Calculated properties

When LaCoSb2 in P4/nmm is calculated with WC, the total magnetic moment per atom is 0.24 μB/atom.

We ran DFT-PBEsol on a neutral O interstitial defect (O_i) in ScHf2Pt9 in P4/mmm (24-atom cell, chemical potentials of the pure elements) and found that its defect formation energy is 1.25 eV.

We ran DFT (r2SCAN) on a neutral Pd vacancy (V_Pd) (site 1 of 5) in ScPd14Ag in P4/mmm (supercell of 32 atoms) and found that its near-Fermi-level density of states (DOS, window half-width ≈ 0.4 eV) is 1.086 states/eV per atom.

When ordered LiBr0.5I0.5 in I-42d is calculated with r2SCAN-L (remark: doubtful: it includes the strain energy of another functional's geometry), the formation energy is -1.60 eV atom⁻¹.

We ran DFT-PBEsol on a Sb-for-Ru substitution (Sb_Ru) in Heusler NbRu2Al (1-in-16 replacement) and found that its energy of substitution is 3.93 eV.

When an Ag-for-Cu substitution (Ag_Cu) in ZrCuGe2 in P4/nmm (1-in-8 replacement) is calculated with DFT-PBEsol, the near-Fermi-level density of states (DOS, window half-width ≈ 0.4 eV) is 0.388 states/eV per atom.

We ran DFT (LDA) on a Ge-for-Ga substitution (Ge_Ga) in GaAl2BAs4 in R3m (1-in-4 replacement) (remark: doubtful: it includes the strain energy of another functional's geometry) and found that its energy of substitution is 1.23 eV.

When the (110) face of Zr2AgIn in P4/mmm (6.6 Å thick layer) is calculated with DFT-PBEsol, the near-Fermi-level density of states (DOS, window half-width ≈ 0.2 eV) is 0.947 states/eV per atom.